r2SCAN+rVV10 predicts that CuAu-ordered CuAlSe2 in P-4m2 (at 300 K) has a median vg (heat carriers, lowest-κ direction) of 1.3 km/s and a median phonon scattering time for heat-carrying modes in the direction of poorest heat conduction of 40 ps.
DFT (r2SCAN) gives Ti6Ni7Ga16 in #225 a critical temperature Tc (Coulomb pseudopotential μ* = 0.10) of 0.16 K and a critical temperature Tc (Coulomb pseudopotential μ* = 0.16) of 0.00 K.